crystal, space group, case, method, result
HfTaC2, "R-3m, no. 166", -, r2SCAN meta-GGA, net magnetic moment 0.00 μB/atom
Ta7Nb11Te24, "Pm, no. 6", -, rev-vdW-DF2, formation energy -0.38 eV/atom
Hf2BAs, "P63/mmc, no. 194", -, r2SCAN meta-GGA, shear modulus 98 GPa; Young's modulus 243 GPa
Pb4Sn2TaAsO13, P21, temperature: 500, r2SCAN meta-GGA, lattice thermal conductivity along c at 500 K by the Boltzmann equation in r2SCAN 1.08 W/(m K)